{"formula": "cubic PtFe2", "sg": "No. 227", "xc": "PBEsol", "average volume per atom [Å³/atom]": 12.3}
{"formula": "GaGeSb", "sg": "P-3m1", "xc": "HSE06", "bulk modulus [GPa]": 56}